[revPBE] AlBNP (Cm), uniaxial [001] strain of +0.5%: density of states within about 0.2 eV of the Fermi level = 0.131 states/eV per atom, energy relative to the unstrained cell = 0.183 meV/atom, uniaxial stress, positive in tension = 1.072 GPa
[rSCAN] AgMo (Cmmm), (100) biaxial strain, ε = -2.4%: density of states within about 0.2 eV of the Fermi level = 0.666 states/eV per atom, mean Fermi velocity = 5.993 10⁵ m/s
[DFT (LDA)] NiPtGeSi (Pm), uniaxial [010] strain of +1.5%: density of states within about 0.2 eV of the Fermi level = 0.321 states/eV per atom
[SCAN] perovskite europium titanium oxide (Pm-3m), under 12 GPa pressure (remark: doubtful): density of states within about 0.2 eV of the Fermi level = 0.539 states/eV per atom, spin polarisation near the Fermi level = 72.84 %
[PW91] In2CdGeO6 (P-6m2): density of states within about 0.2 eV of the Fermi level = 0.086 states/eV per atom
[rSCAN] VTaS5 (I4mm), under 4 GPa pressure: density of states within about 0.2 eV of the Fermi level = 0.491 states/eV per atom
[rSCAN] AlNbTiC (P-3m1), uniaxial [1-100] strain of +2.4% (remark: doubtful: the k-mesh, or the interpolation on it, may be too coarse): density of states within about 0.2 eV of the Fermi level = 0.284 states/eV per atom
[DFT (LDA)] NbSbCl (P3m1): density of states within about 0.2 eV of the Fermi level = 0.544 states/eV per atom, mean Fermi velocity = 4.163 10⁵ m/s